Compound  Space group  Case  Theory  Magnetization M [Bohr magnetons per atom]
Br₂CoS₂V  -  2D sheet  RPBE  0.3
rhombohedral Li₄O₈Rh₃Ta  R3̄m, no. 166  -  DFT-PBEsol  0.1
orthorhombic AsCr₃PPt  Pmc2₁, no. 26  -  DFT-PBE  0.0
MnReO3F2  Cmcm  -  DFT-r2SCAN  0.0
rhombohedral Au₃Co₃Sn₂  R3̄m, no. 166  -  r2SCAN+rVV10  0.6
trigonal C₃Ge₂Sn₂V₃  P3m1, no. 156  -  MS2  0.6
cubic CoMn  Pm3̄m, no. 221  -  revPBE  2.0
normal spinel cobalt gallate  -  -  DFT-r2SCAN  0.0